the reaction AlH(CH3)2Cl* → Al(CH3)2Cl* + H* on Al-terminated NiAl(100) | rev-vdW-DF2 | d(Al–H) at the transition state for the bond being cleaved: 1.87 Å | absolute value of the transition-state imaginary frequency, frozen slab: 422 cm⁻¹ | net Bader charge of the adsorbate at the transition state: -1.39 e | zero-point energy contribution to the forward activation barrier: -0.08 eV